Formula & Space group & Case & Theory & Remark & Result & observed \\
\hline
rhombohedral Cu1 N2 Zr1 & R$\bar{3}$m & - & PBE & - & density of states within about 0.2 eV of the Fermi level 0.788 states/eV per atom; mean Fermi velocity 2.780 10⁵ m/s; spin polarisation near the Fermi level -38.89 %; largest spin moment on one atom 0.305 μB & - \\
NbTiN2 & P4/mmm & on the lattice of HfTiN2 & PBEsol & - & density of states within about 0.2 eV of the Fermi level 0.488 states/eV per atom; mean Fermi velocity 7.546 10⁵ m/s; shear modulus (Hill average) 152.7 GPa; Young's modulus (Hill average) 382.1 GPa; elastic constant C11 449.8 GPa; elastic constant C12 205.8 GPa & - \\
hexagonal Br3 Cu1 P1 Rb4 & P$\bar{6}$m2 & at 2 GPa & PBE & - & density of states within about 0.2 eV of the Fermi level 0.224 states/eV per atom; largest spin moment on one atom 0.021 μB & - \\
orthorhombic Nb1 Si2 Zr1 & Pmmm & at 5 GPa & PBEsol & - & density of states within about 0.2 eV of the Fermi level 0.553 states/eV per atom & - \\
FeCoNi & Amm2 & - & PBE & - & density of states within about 0.2 eV of the Fermi level 0.900 states/eV per atom; spin polarisation near the Fermi level -55.17 %; largest spin moment on one atom 2.435 μB & - \\
orthorhombic Co1 Ge1 Ni5 Si2 & Amm2 & - & TPSS & - & density of states within about 0.2 eV of the Fermi level 0.492 states/eV per atom & - \\
HfZr2Se6 & P-3m1 & - & PBE & doubtful & density of states within about 0.2 eV of the Fermi level 0.392 states/eV per atom & - \\
tetragonal Fe1 La1 Si1 & P4/nmm & - & r2SCAN & - & density of states within about 0.2 eV of the Fermi level 0.906 states/eV per atom & - \\
cubic NbO$_{2}$ (niobium dioxide) & Fm$\bar{3}$m & at 6 GPa & r2SCAN & - & density of states within about 0.2 eV of the Fermi level 1.155 states/eV per atom; mean Fermi velocity 1.874 10⁵ m/s & - \\
rhombohedral N2 Zr3 & R$\bar{3}$m & - & PBE & - & density of states within about 0.2 eV of the Fermi level 0.534 states/eV per atom & - \\
cubic AsSe (arsenic monoselenide) & Fm$\bar{3}$m & on the lattice of AsTe & LDA & doubtful & density of states within about 0.2 eV of the Fermi level 0.729 states/eV per atom; mean Fermi velocity 11.74 10⁵ m/s & - \\
tetragonal Nb1 O6 Pb2 Zr1 & P4/mmm & - & LDA & - & density of states within about 0.2 eV of the Fermi level 0.364 states/eV per atom & - \\
trigonal As1 Bi1 Nb2 S4 & P$\bar{3}$m1 & - & LAK & - & density of states within about 0.2 eV of the Fermi level 0.238 states/eV per atom & - \\
CoCu & Pm-3m & at 10 GPa & PBEsol & - & density of states within about 0.2 eV of the Fermi level 0.785 states/eV per atom; mean Fermi velocity 3.467 10⁵ m/s; spin polarisation near the Fermi level -71.45 %; largest spin moment on one atom 1.368 μB; enthalpy relative to the Cmmm structure 68.97 meV/atom & - \\
β-divanadium nitride & P$\bar{3}$1m & -1% uniaxial strain along [11-20] & revPBE & - & density of states within about 0.2 eV of the Fermi level 0.534 states/eV per atom & - \\
GeSb2Se4 & R-3m & - & rev-vdW-DF2 & - & density of states within about 0.2 eV of the Fermi level 0.261 states/eV per atom; energy relative to the I-4m2 structure 97.76 meV/atom & - \\
tetragonal In1 La2 Ni2 & P4/mbm & - & LDA & - & density of states within about 0.2 eV of the Fermi level 0.694 states/eV per atom & - \\
TiNb2N3 & Immm & +2% uniaxial strain along [001], other dimensions held & PBE & - & density of states within about 0.2 eV of the Fermi level 0.452 states/eV per atom; energy relative to the unstrained cell 6.233 meV/atom; uniaxial stress, positive in tension 9.124 GPa & - \\
trigonal S2 Se4 Ti2 V1 & P3m1 & +0.75% uniaxial strain along [1-100] & PBE+D3(BJ) & - & density of states within about 0.2 eV of the Fermi level 0.357 states/eV per atom; spin polarisation near the Fermi level 21.56 %; largest spin moment on one atom 1.024 μB; energy relative to the unstrained cell 0.303 meV/atom; uniaxial stress, positive in tension 0.828 GPa & - \\
hexagonal Co1 Pd1 & P$\bar{6}$m2 & -1.2% uniaxial strain along [11-20] & LDA & - & density of states within about 0.2 eV of the Fermi level 1.051 states/eV per atom; mean Fermi velocity 3.247 10⁵ m/s; spin polarisation near the Fermi level -72.99 %; largest spin moment on one atom 1.879 μB & unstrained Co1 Pd1 (phase not stated): ordered moment = 2 μB (for Co, neutron diffraction) \\
rhombohedral As1 I1 Mo1 & R3m & +1% uniaxial strain along [1-100] & PBE+D3(BJ) & - & density of states within about 0.2 eV of the Fermi level 0.241 states/eV per atom; mean Fermi velocity 3.503 10⁵ m/s; energy relative to the unstrained cell 0.808 meV/atom; uniaxial stress, positive in tension 1.290 GPa & - \\
rhombohedral Hf1 Si5 Ta2 Ti2 & R3m & - & r2SCAN+D3(BJ)-ATM & - & density of states within about 0.2 eV of the Fermi level 0.507 states/eV per atom & - \\
cubic C1 Ga1 Pr3 & Pm$\bar{3}$m & - & PBE+U & - & density of states within about 0.2 eV of the Fermi level 0.618 states/eV per atom; spin polarisation near the Fermi level 0.60 %; largest spin moment on one atom 1.945 μB & - \\
rhombohedral Ba3 Cd3 Ge2 Si1 & R32 & on the lattice of Ba3Al3SiGe2 & PBE+D3 & - & density of states within about 0.2 eV of the Fermi level 0.587 states/eV per atom & - \\